Simulation summary

Calculations on (001) cleavage with O occupying interstitial sites on the fracture plane in molybdenum disilicide (MoSi2) [#139] (C11b, O areal density 2.44 atoms/nm², i.e. 1 per 4 primitive cells of the cleavage plane, no net charge, cleavage between layers separated by 1.33 Å, symmetric Si termination) with RPBE on rescaled r2SCAN geometries (remark: not checked against measurements) yield a rigid ΔW_sep per O atom (doped minus pure crystal) of -2.17 eV, a critical stress σ_c for rigid cleavage, estimated at the r²SCAN peak-stress opening of 26.9 GPa and a relative shift of the maximum traction from the pure-crystal value, estimated at the opening of maximum traction in r2SCAN of -16.3 %.